According to HSE, MoSeTe (C2/m) has a DOS near EF (about ±0.2 eV) of 0.341 states/eV per atom.
At the WC level, tungsten arsenide (WAs) (I4₁md) shows a DOS near EF (about ±0.2 eV) of 0.647 states/eV per atom and a mean magnitude of the group velocity on the Fermi surface of 4.003 10⁵ m/s.
At the MS-B86bl level, the Fe-Ni compound FeNi₅ (P6̄2m) (constrained to the PdNi₅ lattice) shows a DOS near EF (about ±0.2 eV) of 0.947 states/eV per atom, a spin polarization near EF of -65.64 % and a maximum site-projected spin moment of 3.055 μB.
At the GGA-PBEsol level, the V-Fe compound V₂Fe (I4/mmm) (constrained to the V₂Ru lattice) shows a DOS near EF (about ±0.2 eV) of 0.947 states/eV per atom, a mean magnitude of the group velocity on the Fermi surface of 3.041 10⁵ m/s, a spin polarization near EF of 29.66 %, a VRH shear modulus G of 67.53 GPa, an isotropic Young's modulus in the Voigt–Reuss–Hill (VRH) scheme of 174.1 GPa and an elastic tensor component C11 of 224.4 GPa.